Calculated properties

* Mo(110)-(2×1) with 0.5 ML of O in threefold hollow sites, surface Mo atom (bonded to O and 10 Mo, and to 2 C of the adsorbate; 0.9 Å below the adsorbate-free surface's top heavy atom) beside intact adsorbed tricarbonyl(1,3-cyclohexadiene)ruthenium, coverage 0.89 per nm²: r2SCAN+rVV10 (remark: at best metastable, as a reacted form is lower) length of the Mo–O bond 2.12 angstrom, shortest Mo-Mo bond distance 2.60 angstrom, longest Mo–Mo bond length 3.33 angstrom, shortest Mo–C_ads bond distance 2.33 angstrom, longest surface–adsorbate Mo–C bond 2.34 angstrom